DFT results

a-InGaZnO<sub>4</sub>, In atom (bonded to 6 O at 2.10 to 2.27 Å), defect-free, melt-quenched sample 8
functional: r2SCAN with semicore states
remark: such values missed their lab check, which had only other elements; a learned potential made the glass; the sign means little, as η is near 1
indium-115 quadrupolar coupling C_Q: 169 MHz

a-In<sub>2</sub>O<sub>3</sub>, In atom (bonded to 5 O at 2.06 to 2.21 Å), defect-free, melt-quenched sample 3
functional: LAK on r2SCAN geometries
remark: such values missed their lab check, which had only other elements; a learned potential made the glass
indium-115 quadrupolar coupling C_Q: -226 MHz